[DFT (PBEsol)] Fe2Pd8Au [C2/m], (001) surface, 11.8 Å film: surface energy = 2.10 J m⁻²